| compound | space group | method | remark | E_surf [J m⁻²] |
|---|---|---|---|---|
| (111)-oriented MgGa2SnN4 surface | I-42m | DFT-r2SCAN | may be polar | 2.2 |
| (110)-oriented Cs3TaSb8 surface | C2 | DFT-r2SCAN | may be polar | 0.2 |